First-principles data

* Zr3PtCu2Al3(10-10) slab (P-62m, No. 189), 17.0 Å film: DFT-HSE06 (remark: doubtful: it includes the strain energy of another functional's geometry) γ_surf 2.18 J/m²
* YPt2Al(11-20) slab (R-3m, No. 166), 4.3 Å film: optB88-vdW (remark: doubtful: it includes the strain energy of another functional's geometry) γ_surf 1.55 J/m²
* Hf4SeS (P-6m2, No. 187), Ti incorporated on the Hf sublattice (3-fold site), 1 in 16: DFT-HSE06 substitution energy 0.33 eV
* Pd2Au3CuSn6 (C2/m, No. 12): DFT-PBEsol softest optical mode frequency at q = 0 (negative if unstable) 34.14 cm⁻¹